Simulation summary

Pb2ZrSnO6 (space group No. 99) | SevenNet-l3i5 (machine-learned potential) | minimum optical phonon frequency ω_min at the Γ point (imaginary modes negative): -73.43 cm-1
GeSi7 (space group Cmm2), at 3 GPa | GFN1-xTB (tight binding) | minimum optical phonon frequency ω_min at the Γ point (imaginary modes negative): 82.02 cm-1
hcp Al, [1-100]–[11-20] shear strain: +3% | PET-OMAD-S (machine-learned potential) | minimum optical phonon frequency ω_min at the Γ point (imaginary modes negative): 128.0 cm-1
quartz-type GeO2, under 3 GPa | rigid-ion Morse (force field) | minimum optical phonon frequency ω_min at the Γ point (imaginary modes negative): 146.4 cm-1
Ge2Si (space group No. 12), (001) in-plane biaxial strain of -0.5% | Tersoff (force field) | minimum optical phonon frequency ω_min at the Γ point (imaginary modes negative): 142.4 cm-1
GaSe, sheet, isotropic in-plane strain of +0.75% | DFT (r2SCAN) | minimum optical phonon frequency ω_min at the Γ point (imaginary modes negative): 58.84 cm-1
Zn2HfSnO6 (space group No. 146) | MACE-MPA-0+D3(BJ) (machine-learned potential) | minimum optical phonon frequency ω_min at the Γ point (imaginary modes negative): 49.10 cm-1
Nb5MoN6 (space group No. 187) | MACE-MPA-0 (machine-learned potential) | minimum optical phonon frequency ω_min at the Γ point (imaginary modes negative): 78.20 cm-1
TiO2 (space group Pca21), on the lattice of ZrO2 | DFT (PBE) | minimum optical phonon frequency ω_min at the Γ point (imaginary modes negative): -38.69 cm-1 | direction-averaged optical dielectric constant: 6.491 | static refractive index n(0) averaged over directions: 2.548; vs experiment: unstrained TiO2 (phase not stated): refractive index = 2.5 (powder); unstrained TiO2 (rutile, P42/mnm): electronic permittivity = 7 (single crystal, direction not clearly stated)
orthorhombic BaCl2 (space group Pnma) | DFT (PBEsol) | minimum optical phonon frequency ω_min at the Γ point (imaginary modes negative): 33.18 cm-1 | direction-averaged optical dielectric constant: 3.386 | static refractive index n(0) averaged over directions: 1.840; vs experiment: refractive index = 1.736 (α)
Ti3HfCAs3 (space group No. 160) | PET-MAD-S 1.6 (machine-learned potential) | minimum optical phonon frequency ω_min at the Γ point (imaginary modes negative): 86.80 cm-1
Pb2ZrHfO6 (space group No. 160) | MACE-MPA-0 (machine-learned potential) | minimum optical phonon frequency ω_min at the Γ point (imaginary modes negative): -57.45 cm-1